First-principles data

HSE06 on r2SCAN geometries predicts that an O atom (of a hydroxyl; neighbours In at 2.15 Å (which has 5 O), In at 2.18 Å (6 O), In at 2.43 Å (7 O); H at 0.978 Å; 0.98 Å from the defect) at interstitial H (charge +1; as a hydroxyl; nearest metals In at 2.6 Å, In at 2.7 Å, In at 2.8 Å, Ga at 2.8 Å and Zn at 2.9 Å) in a-InGaZnO$_{4}$ model prepared by cooling at 270 K/ps (remark: such values missed their lab check; a learned potential made the glass; includes a lasting rearrangement of the glass) has a C_Q(¹⁷O) of -5.13 MHz and an electric field gradient asymmetry parameter of 0.66.